Calculated properties

formula & system & theory & remark & ionization potential [eV] \\
\hline
Bi$_{2}$SeTe$_{2}$ & 2D sheet & r2SCAN & doubtful & 6.12 \\